Simulation summary

amorphous HfO2 with 6.7 OH groups/nm², Hf atom (in C6H18HfN3; bonded to 3 N, and to 2 O of the surface) of the adsorbed product of the step O-H* + Hf(NMe2)4 → O-Hf(NMe2)3* + HNMe2, coverage = 0.84/nm2 | r²SCAN+rVV10 (remark: one small patch, and a learned potential made the glass; the product may have lower forms) | distance from Hf to its nearest bonded N neighbour: 2.04 angstrom | maximum bond distance r_max(Hf–N): 2.25 angstrom | minimum Hf–O bond distance to the substrate: 1.88 angstrom | largest Hf(adsorbate)–O(surface) bond distance: 2.22 angstrom | height along the surface normal, measured from the adsorbate-free slab's topmost heavy atom: 0.2 angstrom
initially clean RuAl(110) after adsorption of 4.0 S atoms per nm², removal of one surface atom as Ru(g), 1.00 nm² surface cell | rev-vdW-DF2//r²SCAN+rVV10 (remark: not checked against measurements; an upper bound; r2SCAN+rVV10's magnetism here may be an artefact) | energy required for removal at the least strongly held site found, any ligands being taken from the surface: 8.23 eV